Ba5Ca, film with its surfaces parallel to the (10-10) planes, approximately 13 Å in thickness, {11-20}-oriented with respect to the parent hexagonal axes
functional: PBEsol
remark: doubtful: the cells may differ in a second way, such as a distortion that only some of them made, so their differences needn't come from the stated change
density of electronic states g(E) within roughly 0.2 eV on either side of the Fermi level: 1.567 states/eV per atom

NaInGe2O6 (C2/c), neutral fluorine in an interstitial position, calculated in a cell of 40 atoms
functional: r2SCAN+D3(BJ)
total spin magnetic moment of the cell: 1 Bohr magnetons
largest local spin magnetic moment μ_spin: 0.723 Bohr magnetons

Ti2AlO5 (001) (Cmcm), 9.7 Å thin film
functional: SevenNet-0 (machine-learned potential)
surface formation energy: 0.9 J/m2

Cr4FeIr4 (Imm2)
functional: mBEEF
density of electronic states g(E) within roughly 0.4 eV on either side of the Fermi level: 1.177 states/eV per atom

BiScTe3 (R3m)
functional: rev-vdW-DF2
ΔHf: -0.3 eV per atom

PdGeS (Pca2_1), phosphorus atom occupying a germanium lattice site, 1 out of 8
functional: r2SCAN
unit cell dimension a: 5.902 Å
b: 5.960 Å
lattice constant c: 5.871 Å
average distance from the dopant site to its 4 nearest neighbors: 2.345 Å
change in cell volume per atom: -0.292 %

BaMgZnGa2 (I-4m2), aluminum atom occupying a gallium lattice site, 25% Al doping
functional: r2SCAN
density of electronic states g(E) within roughly 0.4 eV on either side of the Fermi level: 0.462 states/eV per atom

ferroelectric orthorhombic HfO2
functional: HSE06
unit cell dimension a: 5.244 Å
b: 5.034 Å
lattice constant c: 5.061 Å